{"compound": "Zr4SiC3", "space_group": "P63/mmc", "system": "(10-12) surface", "method": "r2SCAN", "surface energy γ [J/m2]": 2.30}
{"compound": "V3C", "space_group": "Cmcm", "system": "(131) surface", "method": "r2SCAN", "surface energy γ [J/m2]": 3.05}
{"compound": "calcium ferrite (CaFe2O4)", "system": "(101) surface", "method": "r2SCAN", "surface energy γ [J/m2]": 1.24}
{"compound": "Fe3Al2B2", "space_group": "Cmmm", "system": "(101) surface", "method": "r2SCAN", "surface energy γ [J/m2]": 1.93}
{"compound": "HfTiAl", "space_group": "P63/mmc", "system": "(21-30) surface", "method": "r2SCAN", "surface energy γ [J/m2]": 2.18}
{"compound": "NaSn3Te4", "space_group": "Cmmm", "system": "(221) surface", "method": "r2SCAN+rVV10", "surface energy γ [J/m2]": 0.38}
{"compound": "TmScIn", "space_group": "P63/mmc", "system": "(10-10) surface", "method": "r2SCAN", "surface energy γ [J/m2]": 1.31}
{"compound": "WCl4", "space_group": "C2/m", "system": "(10-1) surface", "method": "r2SCAN+rVV10", "surface energy γ [J/m2]": 0.16}
{"compound": "Y3AlS6", "space_group": "Pnnm", "system": "(100) surface", "method": "r2SCAN", "surface energy γ [J/m2]": 0.82}
{"compound": "NaIn2Ga", "space_group": "Pnma", "system": "(102) surface", "method": "r2SCAN+rVV10", "surface energy γ [J/m2]": 0.57}
{"compound": "PrAgAl2", "space_group": "R-3m", "system": "(10-11) surface", "method": "r2SCAN", "surface energy γ [J/m2]": 1.21}
{"compound": "Cd2Sn2SbAs3", "space_group": "C2", "system": "(001) surface", "method": "r2SCAN+rVV10", "surface energy γ [J/m2]": 0.65}
{"compound": "molybdenum sesquisulfide", "space_group": "P21/m", "system": "(10-1) surface", "method": "r2SCAN", "surface energy γ [J/m2]": 0.26}
{"compound": "SrCu4As2", "space_group": "R-3m", "system": "(11-20) surface", "method": "r2SCAN+rVV10", "surface energy γ [J/m2]": 1.03}
{"compound": "Y2Ti3O9", "space_group": "Pnma", "system": "(301) surface", "method": "r2SCAN", "surface energy γ [J/m2]": 1.30}
{"compound": "BaIn2Al2", "space_group": "I4/mmm", "system": "(100) surface", "method": "r2SCAN", "surface energy γ [J/m2]": 0.70}
{"compound": "Ta3Se", "space_group": "P4/nmm", "system": "(001) surface", "method": "r2SCAN+rVV10", "surface energy γ [J/m2]": 0.27}
{"compound": "Pd3Te4", "space_group": "C2/m", "system": "(100) surface", "method": "r2SCAN+rVV10", "surface energy γ [J/m2]": 0.46}
{"compound": "Mn2Fe3Al3", "space_group": "Immm", "system": "(010) surface", "method": "r2SCAN", "surface energy γ [J/m2]": 1.81}
{"compound": "ordered Ba0.75Sr0.25O", "space_group": "Pm-3m", "system": "(110) surface", "method": "r2SCAN", "surface energy γ [J/m2]": 0.62}
{"compound": "WBSe", "space_group": "R-3m", "system": "(0001) surface", "method": "r2SCAN+rVV10", "surface energy γ [J/m2]": 0.24}
{"compound": "Zr2Ti2N3", "space_group": "C2/m", "system": "(001) surface", "method": "r2SCAN", "surface energy γ [J/m2]": 2.12}
{"compound": "Cs4O", "space_group": "I41/amd", "system": "(332) surface", "method": "r2SCAN+rVV10", "remark": "perhaps lowered by a distortion", "surface energy γ [J/m2]": 0.07}
{"compound": "Ba3CaIr2O9", "space_group": "P-3m1", "system": "(01-11) surface", "method": "r2SCAN", "surface energy γ [J/m2]": 1.16}